Simulation summary

Within r²SCAN, LaLuO3 (space group C2/m) is found to have a Hill shear modulus of 46.81 GPa, an E_Hill of 125.4 GPa, a Poisson's ratio (Hill) of 0.340, a polycrystalline P-wave velocity of 4.858 km/s, a v_t (polycrystal) of 2.394 km/s and an elastic Debye temperature θ_D of 326.6 K. Within PET-OMat-S+D3(BJ) (machine-learned potential), Sr2ZnAsSb (space group Cmc21) is found to have a Hill shear modulus of 26.22 GPa, an E_Hill of 63.58 GPa, a highest phonon frequency at q = 0 for the cell used in the calculation of 219.5 cm^-1, a Poisson's ratio (Hill) of 0.212, a polycrystalline P-wave velocity of 3.794 km/s and a v_t (polycrystal) of 2.293 km/s. Li2TlAsS4 (space group I-42m) was studied in DFT-LDA, where its Hill shear modulus equals 14.01 GPa, its E_Hill equals 37.28 GPa, its elastic stiffness constant C11 equals 71.29 GPa, its elastic stiffness constant C12 equals 38.86 GPa, its elastic stiffness constant C13 equals 21.66 GPa and its elastic stiffness constant C33 equals 42.58 GPa. ordered LaP0.2Sb0.8 (space group I4/mmm) was studied in PET-MAD-S 1.6 (machine-learned potential), where its Hill shear modulus equals 33.76 GPa, its E_Hill equals 82.37 GPa, its elastic stiffness constant C11 equals 89.60 GPa, its elastic stiffness constant C12 equals 43.37 GPa, its elastic stiffness constant C13 equals 13.07 GPa and its elastic stiffness constant C33 equals 122.8 GPa. Cu2TlAlS4 (space group I-4) was studied in MACE-MPA-0+D3(BJ) (machine-learned potential), where its Hill shear modulus equals 23.16 GPa, its E_Hill equals 63.10 GPa, its elastic stiffness constant C11 equals 92.77 GPa, its elastic stiffness constant C12 equals 65.25 GPa, its elastic stiffness constant C13 equals 68.34 GPa and its elastic stiffness constant C33 equals 97.06 GPa. MgMo2Si2 (space group P4/mbm) was studied in PET-OMAD-S (machine-learned potential), where its Hill shear modulus equals 111.0 GPa, its E_Hill equals 274.7 GPa, its elastic stiffness constant C11 equals 292.7 GPa, its elastic stiffness constant C12 equals 108.8 GPa, its elastic stiffness constant C13 equals 106.3 GPa and its elastic stiffness constant C33 equals 339.4 GPa. Cd3Hg2Se3S2 (space group Cm) was studied in Stillinger-Weber (force field), where its Hill shear modulus equals 28.56 GPa, its E_Hill equals 73.47 GPa, its highest phonon frequency at q = 0 for the cell used in the calculation equals 354.7 cm^-1, its ΔH_mix relative to Cd3Hg2Se5 (Imm2) and Cd3Hg2S5 (Imm2) equals 2.244 meV atom⁻¹, its Poisson's ratio (Hill) equals 0.286 and its polycrystalline P-wave velocity equals 3.837 km/s. MgPb2S2Se (space group P3m1) was studied in PET-OMat-S (machine-learned potential), where its Hill shear modulus equals 28.54 GPa, its E_Hill equals 72.56 GPa, its elastic stiffness constant C11 equals 83.82 GPa, its elastic stiffness constant C12 equals 34.89 GPa, its elastic stiffness constant C13 equals 37.31 GPa and its elastic stiffness constant C33 equals 89.40 GPa. Rb3K2CuAs2 (space group R-3m) was studied in r²SCAN, where its Hill shear modulus equals 9.03 GPa, its E_Hill equals 23.40 GPa, its elastic stiffness constant C11 equals 36.62 GPa, its elastic stiffness constant C12 equals 13.56 GPa, its elastic stiffness constant C13 equals 5.06 GPa and its elastic stiffness constant C33 equals 51.38 GPa. Within PET-OMat-S (machine-learned potential), V3Cr (space group Immm) is found to have a Hill shear modulus of 27.79 GPa, an E_Hill of 79.43 GPa, a Poisson's ratio (Hill) of 0.429, a polycrystalline P-wave velocity of 5.834 km/s, a v_t (polycrystal) of 2.054 km/s and an elastic Debye temperature θ_D of 296.2 K. Within MACE-MPA-0+D3(BJ) (machine-learned potential), BiSbSeTe2 (space group R-3m) is found to have a Hill shear modulus of 18.34 GPa, an E_Hill of 46.97 GPa, an elastic stiffness constant C11 of 69.39 GPa, an elastic stiffness constant C12 of 22.15 GPa, an elastic stiffness constant C13 of 26.47 GPa and an elastic stiffness constant C33 of 40.98 GPa. Cd5SeS2Te2 (space group Cm) was studied in SevenNet-l3i5+D3(BJ) (machine-learned potential), where its Hill shear modulus equals 12.13 GPa, its E_Hill equals 33.52 GPa, its highest phonon frequency at q = 0 for the cell used in the calculation equals 264.7 cm^-1, its ΔH_mix relative to Cd5S3Te2 (Imm2) and Cd5Se3Te2 (Imm2) equals 0.658 meV atom⁻¹, its Poisson's ratio (Hill) equals 0.382 and its polycrystalline P-wave velocity equals 3.421 km/s. Within MACE-MPA-0 (machine-learned potential), Li3PS3O (space group Cm) is found to have a Hill shear modulus of 18.64 GPa, an E_Hill of 47.81 GPa, a highest phonon frequency at q = 0 for the cell used in the calculation of 902.0 cm^-1, a Poisson's ratio (Hill) of 0.283, a polycrystalline P-wave velocity of 5.621 km/s and a v_t (polycrystal) of 3.093 km/s. ZrSe2I2 (space group C2/m) was studied in PET-MAD-S 1.6+D3(BJ) (machine-learned potential), where its Hill shear modulus equals 12.03 GPa, its E_Hill equals 29.89 GPa and its Poisson's ratio (Hill) equals 0.242. Within EAM (force field), TaPt (space group P4/nmm) (remark: doubtful: it relaxed to a cell whose proportions differ from the given one's by over 8%) is found to have a Hill shear modulus of 44.76 GPa, an E_Hill of 124.6 GPa, an elastic stiffness constant C11 of 215.1 GPa, an elastic stiffness constant C12 of 175.0 GPa, an elastic stiffness constant C13 of 180.2 GPa and an elastic stiffness constant C33 of 219.7 GPa. Mg2Cd3Se2Te3 (space group I-4m2) was studied in PET-OMat-S+D3(BJ) (machine-learned potential), where its Hill shear modulus equals 11.94 GPa, its E_Hill equals 32.71 GPa, its elastic stiffness constant C11 equals 62.71 GPa, its elastic stiffness constant C12 equals 25.83 GPa, its elastic stiffness constant C13 equals 37.09 GPa and its elastic stiffness constant C33 equals 51.72 GPa. Within MACE-MPA-0 (machine-learned potential), RbSn2Cl5 (space group I4/mcm) is found to have a Hill shear modulus of 5.57 GPa, an E_Hill of 13.79 GPa, an elastic stiffness constant C11 of 14.54 GPa, an elastic stiffness constant C12 of 7.37 GPa, an elastic stiffness constant C13 of 4.67 GPa and an elastic stiffness constant C33 of 16.40 GPa. ZrSi2 (space group P21/m) was studied in PET-OMAD-S (machine-learned potential), where its Hill shear modulus equals 93.69 GPa, its E_Hill equals 225.4 GPa, its Poisson's ratio (Hill) equals 0.203, its polycrystalline P-wave velocity equals 7.087 km/s, its v_t (polycrystal) equals 4.327 km/s and its elastic Debye temperature θ_D equals 561.0 K. In experiments on ZrSi2 (Cmcm), the Young's modulus is 234.8 GPa (ceramic, 293 K, hot pressed, grain size 20-30 um), the Poisson's ratio is 0.22 and the Debye temperature is 678 K. Al2SeSTe (space group Cc) was studied in PET-OMAD-S+D3(BJ) (machine-learned potential), where its Hill shear modulus equals 22.01 GPa, its E_Hill equals 52.99 GPa, its highest phonon frequency at q = 0 for the cell used in the calculation equals 465.6 cm^-1, its ΔH_mix relative to Al2Se2Te (I41md) and Al2S2Te (I41md) equals -0.268 meV atom⁻¹, its Poisson's ratio (Hill) equals 0.204 and its polycrystalline P-wave velocity equals 3.882 km/s. CdHg2SeTe2 (space group Imm2) was studied in MACE-MPA-0 (machine-learned potential), where its Hill shear modulus equals 13.35 GPa, its E_Hill equals 35.57 GPa, its Poisson's ratio (Hill) equals 0.333, its polycrystalline P-wave velocity equals 2.811 km/s, its v_t (polycrystal) equals 1.408 km/s and its elastic Debye temperature θ_D equals 143.9 K. Within PET-OMat-S (machine-learned potential), Cu2GaAsSe4 (space group I-42m) (remark: doubtful: the cell is unstable against strain in DFT) is found to have a Hill shear modulus of 6.05 GPa, an E_Hill of 17.55 GPa, an elastic stiffness constant C11 of 78.58 GPa, an elastic stiffness constant C12 of 53.43 GPa, an elastic stiffness constant C13 of 49.28 GPa and an elastic stiffness constant C33 of 65.90 GPa. Within MACE-MPA-0 (machine-learned potential), Co6BSnPb (space group F-43m) is found to have a Hill shear modulus of 60.46 GPa, an E_Hill of 161.6 GPa, a highest phonon frequency at q = 0 for the cell used in the calculation of 527.7 cm^-1, a ΔH_mix relative to Co6BSn2 (Fm-3m) and Co6BPb2 (Fm-3m) of 3.481 meV atom⁻¹, a Poisson's ratio (Hill) of 0.337 and a polycrystalline P-wave velocity of 4.904 km/s. Within PET-MAD-S 1.6 (machine-learned potential), NbMo5W (space group Pm) is found to have a Hill shear modulus of 88.21 GPa, an E_Hill of 226.9 GPa, a highest phonon frequency at q = 0 for the cell used in the calculation of 225.8 cm^-1, a ΔH_mix relative to NbMo6 (R-3m) and NbW6 (R-3m) of 8.751 meV atom⁻¹, a Poisson's ratio (Hill) of 0.286 and a polycrystalline P-wave velocity of 5.135 km/s. Within PET-OMAD-S (machine-learned potential), Ca2Mg5Y (space group I4/mmm) is found to have a Hill shear modulus of 16.19 GPa, an E_Hill of 41.37 GPa, an elastic stiffness constant C11 of 64.06 GPa, an elastic stiffness constant C12 of 1.40 GPa, an elastic stiffness constant C13 of 27.56 GPa and an elastic stiffness constant C33 of 37.75 GPa. La3RuTe (space group C2/m) was studied in PET-OMat-S (machine-learned potential), where its Hill shear modulus equals 17.73 GPa, its E_Hill equals 46.42 GPa, its Poisson's ratio (Hill) equals 0.309, its polycrystalline P-wave velocity equals 3.025 km/s, its v_t (polycrystal) equals 1.590 km/s and its elastic Debye temperature θ_D equals 169.3 K. Within GGA-PBEsol, NaTaN2 (space group I-42d) is found to have a Hill shear modulus of 35.64 GPa, an E_Hill of 91.14 GPa, an elastic stiffness constant C11 of 119.3 GPa, an elastic stiffness constant C12 of 33.29 GPa and an elastic stiffness constant C13 of 54.90 GPa. MoRuAl (space group I4mm) was studied in PET-OMat-S (machine-learned potential), where its Hill shear modulus equals 116.0 GPa, its E_Hill equals 294.2 GPa, its elastic stiffness constant C11 equals 356.5 GPa, its elastic stiffness constant C12 equals 132.3 GPa, its elastic stiffness constant C13 equals 162.1 GPa and its elastic stiffness constant C33 equals 281.8 GPa. YNi4ZnSn2 (space group R-3m) was studied in SevenNet-0 (machine-learned potential), where its Hill shear modulus equals 17.71 GPa, its E_Hill equals 49.96 GPa, its elastic stiffness constant C11 equals 157.9 GPa, its elastic stiffness constant C12 equals 111.8 GPa, its elastic stiffness constant C13 equals 64.41 GPa and its elastic stiffness constant C33 equals 98.37 GPa. ordered CdGeP0.5Sb1.5 (space group C2) was studied in GGA-PBEsol, where its Hill shear modulus equals 23.31 GPa, its E_Hill equals 60.87 GPa, its highest phonon frequency at q = 0 for the cell used in the calculation equals 332.3 cm^-1, its Poisson's ratio (Hill) equals 0.306, its polycrystalline P-wave velocity equals 3.868 km/s and its v_t (polycrystal) equals 2.046 km/s. Within DFT-LDA, Rb2TeBr2Cl2I2 (space group C2/m) is found to have a Hill shear modulus of 9.44 GPa, an E_Hill of 25.16 GPa, a ΔH_mix relative to Rb2TeBr4I2 (I4/m) and Rb2TeCl4I2 (I4/m) of -1.031 meV atom⁻¹, a Poisson's ratio (Hill) of 0.333, a polycrystalline P-wave velocity of 2.869 km/s and a v_t (polycrystal) of 1.435 km/s. Within PET-OMat-S (machine-learned potential), Hf2AlB6 (space group P6/mmm) is found to have a Hill shear modulus of 174.8 GPa, an E_Hill of 410.6 GPa, an elastic stiffness constant C11 of 502.3 GPa, an elastic stiffness constant C12 of 77.67 GPa, an elastic stiffness constant C13 of 97.34 GPa and an elastic stiffness constant C33 of 358.0 GPa. YH2Cl (space group P6/mmm) was studied in GGA-PBEsol, where its Hill shear modulus equals 23.27 GPa, its E_Hill equals 61.76 GPa, its elastic stiffness constant C11 equals 120.4 GPa, its elastic stiffness constant C12 equals 33.84 GPa, its elastic stiffness constant C13 equals 0.38 GPa and its elastic stiffness constant C33 equals 235.7 GPa.